r2SCAN+rVV10 run on wurtzite AlN with Mg on 4.17% of the cation sites and Zr on 4.17% of the cation sites, stress-free, one quasi-random Al44Mg2Zr2N48 cell, single domain finished: clamped-ion contribution to the piezoelectric constant e33 = -0.45 C/m², internal-strain term of e33 = 2.17 C/m², elastic stiffness coefficient C33, clamped-ion contribution = 449 GPa
r2SCAN+rVV10 run on Al-doped wurtzite Ga0.75Sc0.25N with Al on 8.33% of cation sites, 0 GPa, Ga32Sc12Al4N48 quasirandom supercell, single configuration, one polar domain finished: clamped-ion contribution to the piezoelectric constant e33 = -0.84 C/m², internal-strain term of e33 = 2.45 C/m², elastic stiffness coefficient C33, clamped-ion contribution = 384 GPa
r2SCAN+rVV10 run on polar orthorhombic (space group No. 29) ZrO2 co-substituted with La (12.5% of cation sites) and Ce (6.25% of cation sites) plus compensating O-site vacancies (3.12% of O sites), mechanically free, single Zr26La4Ce2O62 SQS, monodomain, long axis as 1, polarization as 3, sign of P taken from the fluorite reference (remark: the polar phase is strongly distorted) finished: clamped-ion contribution to the piezoelectric constant e33 = 0.40 C/m², internal-strain term of e33 = -1.09 C/m², elastic stiffness coefficient C33, clamped-ion contribution = 400 GPa
r2SCAN+rVV10 run on Y-doped polar orthorhombic (Pca2_1) Hf0.5Zr0.5O2 with Y on 6.25% of cation sites, compensating vacancies on 1.56% and uncompensated vacancies on 1.56% of the O sites, mechanically free, single Hf15Zr15Y2O62 SQS, monodomain, long axis as 1, polarization as 3, sign of P taken from the fluorite reference finished: clamped-ion contribution to the piezoelectric constant e33 = 0.59 C/m², internal-strain term of e33 = -2.17 C/m², elastic stiffness coefficient C33, clamped-ion contribution = 424 GPa
r2SCAN+rVV10 run on HfO2:Fe (Pca2₁, 12.5% cation-site substitution, 3.12% of O sites vacant for charge balance), mechanically free, single Hf28Fe4O62 SQS, monodomain, long axis as 1, polarization as 3, sign of P taken from the fluorite reference finished: clamped-ion contribution to the piezoelectric constant e33 = 0.49 C/m², internal-strain term of e33 = -1.63 C/m², elastic stiffness coefficient C33, clamped-ion contribution = 442 GPa
r2SCAN+rVV10 run on Y-doped wurtzite Al0.67Sc0.33N with Y on 16.7% of cation sites, (0001) film, 0% biaxial strain, one Al24Sc16Y8N48 SQS, single-domain finished: clamped-ion contribution to the piezoelectric constant e33 = -0.46 C/m², internal-strain term of e33 = 3.40 C/m², elastic stiffness coefficient C33, clamped-ion contribution = 323 GPa
r2SCAN+rVV10 run on ZrO2 in the polar orthorhombic Pca2_1 phase, (001) film with ε_xx = ε_yy = +3% in the film plane, monodomain, index 1 for the long axis, index 3 for the polarization direction relative to fluorite finished: clamped-ion contribution to the piezoelectric constant e33 = 0.59 C/m², internal-strain term of e33 = -3.16 C/m², elastic stiffness coefficient C33, clamped-ion contribution = 397 GPa
r2SCAN+rVV10 run on polar orthorhombic (Pca21) HfO2 with N on 3.12% of the anion sites and compensating vacancies on 1.56% of the O sites, (111) film at 0% biaxial strain, Hf32O61N2 cell, single domain, axis 1 the long one and 3 along the polarization as counted from fluorite finished: clamped-ion contribution to the piezoelectric constant e33 = 0.59 C/m², internal-strain term of e33 = -1.72 C/m², elastic stiffness coefficient C33, clamped-ion contribution = 455 GPa
r2SCAN+rVV10 run on Mg-doped wurtzite ZnO with Mg on 50% of cation sites, (0001) film, +1% biaxial strain, one Zn24Mg24O48 SQS, single-domain finished: clamped-ion contribution to the piezoelectric constant e33 = -0.35 C/m², internal-strain term of e33 = 2.12 C/m², elastic stiffness coefficient C33, clamped-ion contribution = 268 GPa
r2SCAN+rVV10 run on Lu-doped wurtzite GaN with Lu on 16.7% of cation sites, (0001) film, -2% biaxial strain, one Ga40Lu8N48 SQS, single-domain finished: clamped-ion contribution to the piezoelectric constant e33 = -0.95 C/m², internal-strain term of e33 = 1.75 C/m², elastic stiffness coefficient C33, clamped-ion contribution = 428 GPa
r2SCAN+rVV10 run on wurtzite AlN with Ca on 4.17% of the cation sites and Ti on 4.17% of the cation sites, stress-free, one quasi-random Al44Ca2Ti2N48 cell, single domain finished: clamped-ion contribution to the piezoelectric constant e33 = -0.47 C/m², internal-strain term of e33 = 2.09 C/m², elastic stiffness coefficient C33, clamped-ion contribution = 443 GPa
r2SCAN+rVV10 run on HfO2:Ca (Pca2₁, 3.12% cation-site substitution, 1.56% of O sites vacant for charge balance), coherently strained (111) film, 0% biaxial, disorder represented by one Hf31CaO63 quasirandom cell, single ferroelectric domain, 1-axis long, 3-axis parallel to the fluorite-referenced polarization finished: clamped-ion contribution to the piezoelectric constant e33 = 0.58 C/m², internal-strain term of e33 = -1.88 C/m², elastic stiffness coefficient C33, clamped-ion contribution = 444 GPa
r2SCAN+rVV10 run on Hf0.5Zr0.5O2:La (Pca2₁, 12.5% cation-site substitution, 3.12% of O sites vacant for charge balance), coherently strained (111) film, +2% biaxial, disorder represented by one Hf14Zr14La4O62 quasirandom cell, single ferroelectric domain, 1-axis long, 3-axis parallel to the fluorite-referenced polarization (remark: the polar phase is strongly distorted) finished: clamped-ion contribution to the piezoelectric constant e33 = 0.42 C/m², internal-strain term of e33 = -1.05 C/m², elastic stiffness coefficient C33, clamped-ion contribution = 396 GPa
r2SCAN+rVV10 run on wurtzite-structure GaN containing 12.5 at.% calcium and 12.5 at.% zirconium relative to total cations, 0 GPa, Ga36Ca6Zr6N48 quasirandom supercell, single configuration, one polar domain finished: clamped-ion contribution to the piezoelectric constant e33 = -0.81 C/m², internal-strain term of e33 = 2.26 C/m², elastic stiffness coefficient C33, clamped-ion contribution = 373 GPa
r2SCAN+rVV10 run on cation-codoped polar orthorhombic HfO2 containing Ba (3.12% of cation sites) and Nb (6.25% of cation sites), mechanically free, single Hf29Nb2BaO64 SQS, monodomain, long axis as 1, polarization as 3, sign of P taken from the fluorite reference finished: clamped-ion contribution to the piezoelectric constant e33 = 0.62 C/m², internal-strain term of e33 = -2.13 C/m², elastic stiffness coefficient C33, clamped-ion contribution = 442 GPa
r2SCAN+rVV10 run on B-doped wurtzite GaN with B on 8.33% of cation sites, (0001) film, -1% biaxial strain, one Ga44B4N48 SQS, single-domain finished: clamped-ion contribution to the piezoelectric constant e33 = -0.90 C/m², internal-strain term of e33 = 1.33 C/m², elastic stiffness coefficient C33, clamped-ion contribution = 506 GPa